First-principles data

formula, space group, case, theory, result
trigonal TiHf2C3, No. 164, -, DFT-PBE, density of states within about 0.2 eV of the Fermi level 0.141 states/eV per atom
rhombohedral MoW, No. 166, -, optB88-vdW, density of states within about 0.2 eV of the Fermi level 0.786 states/eV per atom; mean Fermi velocity 6.952 10⁵ m/s
rhombohedral WZnF6, No. 148, -, DFT-PBE, density of states within about 0.2 eV of the Fermi level 1.717 states/eV per atom
hcp copper, No. 194, -, RPBE, density of states within about 0.2 eV of the Fermi level 0.340 states/eV per atom; mean Fermi velocity 9.345 10⁵ m/s
trigonal Co2RhRu, No. 156, under biaxial strain of +0.75% in the (0001) plane, rSCAN, density of states within about 0.2 eV of the Fermi level 1.016 states/eV per atom; mean Fermi velocity 3.538 10⁵ m/s; spin polarisation near the Fermi level -18.80 %; largest spin moment on one atom 1.934 μB
monoclinic Sn2Ni3Ag2, No. 8, -, DFT-PBEsol, density of states within about 0.2 eV of the Fermi level 0.614 states/eV per atom
Au2Ag2In, P3m1, on the lattice of Au2Cu2In, DFT-PBEsol, density of states within about 0.2 eV of the Fermi level 0.247 states/eV per atom
monoclinic Sn2Cu3Ni3, No. 6, under biaxial strain of -1.5% in the (001) plane, DFT-PBEsol, density of states within about 0.2 eV of the Fermi level 0.499 states/eV per atom
W3Ti2Si4, C2/m, -, DFT-r2SCAN, density of states within about 0.2 eV of the Fermi level 0.503 states/eV per atom
monoclinic Cr3W4, No. 12, -, DFT-PBE, density of states within about 0.2 eV of the Fermi level 0.650 states/eV per atom
tetragonal In3PSb2, No. 139, uniaxially strained by +1.6% along [100], revPBE, density of states within about 0.2 eV of the Fermi level 0.589 states/eV per atom
Sb4S3Te3, Immm, at 4 GPa, DFT (LDA), density of states within about 0.2 eV of the Fermi level 0.553 states/eV per atom